Task: estimate the r2SCAN+rVV10 result for the reaction Ru(tmm)(CO)3 → C7H5O3Ru* + H* (by C-H scission; Ru(tmm)(CO)3 = tricarbonyl(trimethylenemethane)ruthenium) at a full inhibitor layer of (dimethylamino)trimethylsilane (bound by SiMe3(NMe2) → SiC5H14N* + ½ H2; 2.0 per nm²), less one molecule per cell, on Co (0001), bare (1.47 nm² surface unit cell) (remark: an unconfirmed saddle).
Answer: transition-state Bader charge of the reacting Co atom 0.09 e, transition-state Bader charge of the reacting C atom -0.41 e and transition-state Bader charge of the reacting H atom -0.10 e